{"compound": "gallium zinc oxide (amorphous, 5 Ga per 1 Zn)", "system": "Zn atom (bonded to 5 O; to 4 O without the defect; 2.51 Å from the defect) at interstitial H (charge -1; as a hydroxyl; nearest metals Ga at 2.4 Å, Zn at 2.5 Å, Zn at 2.5 Å, Ga at 2.6 Å and Ga at 2.7 Å)", "method": "HSE06 on r2SCAN geometries", "remark": "such values missed their lab check; a learned potential made the glass; metals trap two of the electrons; includes a lasting rearrangement of the glass", "quadrupole coupling C_Q of ⁶⁷Zn [MHz]": -27.6}
{"compound": "splitting of the silicon–oxygen bond in Si(OH)2F-OH by the joint action of H3PO4 and the H3O⁺ cation in water", "system": "3 additional explicit water molecules, 1 M preassociated etchant, associative pathway", "method": "r2SCAN-D4/SMD//B3LYP-D4", "remark": "this method missed its lab check; the change with temperature is unreliable", "log10 of the Eyring rate per bond in s⁻¹ (80 °C, 1 mol/L of preassociated etchant)": 4.2, "log10 of the Eyring rate per bond in s⁻¹ (160 °C, 1 mol/L of preassociated etchant)": 3.8}
{"compound": "corundum-type Ga2O3", "system": "N replacing O, defect charge +5, off-center N resembling an interstitial next to a vacancy, scattering by free carriers excluded, 1e20 defects per cm³, mean over crystal directions", "method": "PBEsol (partly with r2SCAN force constants) + T-matrix and Boltzmann transport", "remark": "the same calculation in r2SCAN missed its lab check on dopants that give free carriers", "lattice thermal conductivity at 300 K (with only the defect's mass change) [W/(m K)]": 15.2}
{"compound": "gaseous GeCl3(NEtMe)", "system": "name: trichloro(ethylmethylamino)germane", "method": "G0W0@ωB97X-D3(BJ)//ωB97X-D3(BJ)", "binding energy of occupied level 7 (counted from the highest, with levels of like energy grouped) [eV]": 13.4, "binding energy of occupied level 8 (counted from the highest, with levels of like energy grouped) [eV]": 13.6, "binding energy of occupied level 9 (counted from the highest, with levels of like energy grouped) [eV]": 14.0, "binding energy of occupied level 10 (counted from the highest, with levels of like energy grouped) [eV]": 14.1, "binding energy of occupied level 11 (counted from the highest, with levels of like energy grouped) [eV]": 14.4, "binding energy of occupied level 12 (counted from the highest, with levels of like energy grouped) [eV]": 14.7}